Formula, Space group, System, Functional, Calculated minimum direct band gap [eV]
ordered CaHf0.5Ti0.5O3, R3, spin-restricted, r2SCAN, 3.83